First-principles data

compound  symmetry  system  functional  remark  result
tetragonal YPt2Si2  No. 139  -  r2SCAN+rVV10  -  E_f -1.1 eV per atom
rhombohedral Sm6OsO12  No. 148  (0001) surface plane  r2SCAN meta-GGA  4f levels left out  valence band maximum below the vacuum level 4.8 eV
hexagonal Ni3Zn4  No. 176  -  r2SCAN meta-GGA  -  charge-current spin polarization P_j (majority spin positive) 0.00 %; minimum directional plasma frequency 4.49 eV; largest principal plasma frequency 5.74 eV; resistivity–mean free path product 10.1 10⁻¹⁶ Ω m²; ρ_0λ along the optimal transport axis 8.0 10⁻¹⁶ Ω m²; worst-axis ρλ product 11.7 10⁻¹⁶ Ω m²
orthorhombic ZrAsTe  No. 71  -  r2SCAN meta-GGA  without scattering by electrons; metallic, and in good metals electrons carry most of the heat; the lattice part leaves out scattering by electrons, so may be too high  a-axis lattice thermal conductivity at 300 K (r2SCAN, phonon BTE) 15.19 W/(m·K); r2SCAN lattice thermal conductivity κ_L in the b direction at 300 K from the phonon Boltzmann equation 6.41 W/(m·K); r2SCAN BTE lattice thermal conductivity along c at 300 K 8.52 W/(m·K); isotopically pure average lattice thermal conductivity at 300 K (r2SCAN, BTE) 10.45 W/(m·K); largest principal value of the r2SCAN BTE lattice thermal conductivity tensor at 300 K 15.19 W/(m·K)
monoclinic SrLa8Ir4  No. 12  -  Ziman's formula (on r2SCAN's electron-phonon coupling, with PBEsol's spin-orbit correction)  -  (1/ρ)(dρ/dT) of the phonon-limited resistivity at 300 K in r2SCAN with any SOC correction 0.340 % per K
tetragonal Cu2CdSiS4  No. 121  -  r2SCAN meta-GGA  -  G 31 GPa; Young's modulus (Y) 83 GPa
monoclinic Ag2MgSiS4  No. 7  -  r2SCAN+rVV10  -  E_f -0.8 eV per atom
tetragonal LaMg4Rh2  No. 136  -  r2SCAN meta-GGA  -  atomic volume 20 Å³ per atom
hexagonal Sc2InC  No. 194  (10-12) surface plane  r2SCAN+rVV10  -  work function 3.2 eV
tetragonal Pd4Au3Al  No. 139  -  G0W0@r2SCAN  -  τ_e at 2 eV (G₀W₀) 12.5 fs; electron IMFP at 2 eV (G0W0) 13.2 nm; electron IMFP at 5 eV (G0W0) 2.8 nm; G0W0 hole lifetime at 2 eV 5.7 fs; G0W0 hole inelastic mean free path at 2 eV 1.13 nm
Zr2V3Ni  P63/mmc  -  r2SCAN meta-GGA  -  G 54 GPa; Young's modulus (Y) 142 GPa
monoclinic La2IrCu  No. 11  -  r2SCAN meta-GGA  -  magnetic moment per atom 0.0 μB per atom